{"compound": "gallium nitride GaN", "system": "complex formed by a magnesium substitutional on gallium and an iron substitutional on gallium (Mg_Ga–Fe_Ga), Cs-symmetric defect, net charge 0", "method": "DFT-r2SCAN", "average distance between the defect Mg atom and 3 neighboring N atoms [angstrom]": 2.025, "net integrated spin magnetization [Bohr magnetons]": 4}
{"compound": "H-terminated C(001)-2×1 diamond", "system": "neutral As atom on C's site, cell cross-section 1.01 nm² parallel to the surface", "method": "RPBE//r²SCAN+rVV10", "remark": "r2SCAN+rVV10 missed its lab check; a carrier lies partly on the slab's underside; its electronic state is in doubt; may include the trapping of the dopant's carrier", "ΔE(9→3) between dimer rows, negative when favorable [eV]": -2.13, "segregation energy from the ninth to the third atomic layer (under a dimer row), negative if favourable [eV]": 0.19, "segregation energy from layer 9 to layer 4 (between dimer rows), negative if favorable [eV]": -1.25, "E_seg, 9th → 4th layer, under a dimer row (negative if favorable) [eV]": 0.66, "segregation energy from the ninth to the sixth atomic layer, negative if favourable [eV]": -0.05}
{"compound": "bilayer of GaSe-type GaInSe2 (Se-Ga-In-Se from the bottom) on ZrSe2 in AbC BccB stacking", "system": "stacking written from the bottom layer up, anion sites capitalized, lattice mismatch fully accommodated by strain", "method": "HSE06 on r²SCAN+rVV10 geometries", "remark": "not checked against measurements", "E_VBM − E_vac (top-side vacuum, k at 0.18 of Γ→K) [eV]": -6.497, "VBM weight on layer 1 from the bottom [%]": 18, "VBM weight on layer 2 from the bottom [%]": 82, "M-valley conduction band edge Ec relative to the vacuum level on the upper side [eV]": -5.259, "wavefunction weight on layer 1 from the bottom at the conduction band edge Ec [%]": 99, "wavefunction weight on layer 2 from the bottom at the conduction band edge Ec [%]": 1}
{"compound": "a free-standing (101) film of 6 cation layers cut from anatase (I41/amd) TiO2", "system": "2×1 cell, bare, doped with 1 La for Ti and 1 interstitial H per 39 Å² cell, dopants in the second cation layer", "method": "r²SCAN on r²SCAN+rVV10 geometries", "remark": "the same calculation in r2SCAN+rVV10 missed its lab check", "ΔE_seg referenced to the film's central layers (negative if exothermic) [eV per La]": -0.082}